Simulation summary

## orthorhombic LiInSi2O6 [Pmm2, no. 25]
DFT (PBEsol) results
density: 4.431 g cm⁻³
mean NN distance: 1.777 angstrom
length of lattice vector a: 3.202 angstrom
unit cell dimension b: 6.943 angstrom
c: 4.617 angstrom
mean distance between the silicon site and the 5 closest atoms: 1.740 angstrom

## monoclinic ScInBN3 [C2/m, no. 12]
DFT (LDA) results
density: 5.033 g cm⁻³
mean NN distance: 1.810 angstrom
length of lattice vector a: 13.10 angstrom
unit cell dimension b: 3.121 angstrom
c: 7.831 angstrom
conventional unit-cell parameter β: 118.8 deg

## Cd6S4SeTe [P3m1]
DFT (PBEsol) results
density: 5.231 g cm⁻³
mean NN distance: 2.553 angstrom
length of lattice vector a: 4.221 angstrom
c: 20.77 angstrom
mean distance between the cadmium site and the 4 closest atoms: 2.593 angstrom

## orthorhombic MgPbHfTiO6 [Amm2, no. 38], at p = 6 GPa
DFT (r2SCAN) results
density: 7.099 g cm⁻³
mean NN distance: 1.975 angstrom
mean distance between the magnesium site and the 4 closest atoms: 2.096 angstrom

## trigonal Si7C [P3m1, no. 156]
DFT (r2SCAN) results
density: 2.461 g cm⁻³
mean NN distance: 2.183 angstrom
length of lattice vector a: 3.649 angstrom
c: 12.21 angstrom
average Si-site bond length (first coordination sphere): 2.274 angstrom

## cubic BaTiO3 [Pm-3m, no. 221], under biaxial strain of -3% in the (110) plane
DFT (PBEsol) results
density: 6.450 g cm⁻³
mean NN distance: 2.105 angstrom
shortest center-to-vertex distance in the Ti coordination polyhedron: 1.926 angstrom
first-shell Ti bond distance (max.): 1.975 angstrom
strain perpendicular to the (110) plane: 1.854 %
measured: unstrained BaTiO3 (cubic perovskite, Pm-3m): density 6 g/cm³ (approximate)

## AgIn4AuSn4 [C2]
DFT (PBEsol) results
density: 8.430 g cm⁻³
mean NN distance: 2.839 angstrom
length of lattice vector a: 6.407 angstrom
unit cell dimension b: 12.00 angstrom
c: 6.347 angstrom
conventional unit-cell parameter β: 90.15 deg

## K3Bi2 [C2/c]
DFT (PBEsol) results
density: 4.465 g cm⁻³
mean NN distance: 3.341 angstrom
length of lattice vector a: 9.237 angstrom
unit cell dimension b: 9.669 angstrom
c: 9.211 angstrom
conventional unit-cell parameter β: 104.5 deg